Calculated properties

HSE predicts that a (0001) film of Co2Se3 (about 10 Å thick, with Cr for the outermost Co) (remark: doubtful: a label or description may not fit the structure that was computed) has a maximum spin magnetic moment on a single atom of 2.999 μ_B.

HSE gives the (100) surface of Y2PdGe in P21/m (10.8 Å film) a workfunction of 3.10 eV.

HSE gives Co3IrSb4P4 in P1, no. 1 a mean atomic volume of 16.5 Å3/atom.

SCAN+rVV10 gives a C dopant on a N site (site 3 of 8) in HfZr2Ti5N8 in R3m, no. 160 (C doping level: 12.5%) a density of states within about 0.4 eV of the Fermi energy of 0.363 states/eV per atom.

GGA-PBEsol gives Mn7FeB8 in Cm, no. 8 a formation energy of -0.55 eV per atom.

GGA-PBEsol gives Mg3Rh3In in R-3m, no. 166 a density of states within about 0.4 eV of the Fermi energy of 0.304 states/eV per atom.

r²SCAN predicts that Zr4PtGa in I422, no. 97 has a mean atomic volume of 20.3 Å3/atom.

GGA-PBEsol gives the (100) Pt3In surface in I4/mmm, no. 139 (6.1 Å slab) a γ_surf of 1.67 J/m2.

GGA-PBEsol predicts that BaSrH2Br4 in Pm has a CBM effective mass of 0.68 m_0.

MACE-MPA-0 (machine-learned potential) gives AuInBi in P3m1, no. 156 a min. optical phonon freq. at Γ (imag. as negative) of 23.60 1/cm.

r²SCAN gives an Ag dopant on a Pt site in PtNiAl2 in I-4m2, no. 119 (1/9 substitution) (remark: doubtful) a substitution energy E_sub of 2.14 eV.

GAM gives AgNbSe3 in Cmcm, no. 63 a density of states within about 0.2 eV of the Fermi energy of 0.117 states/eV per atom.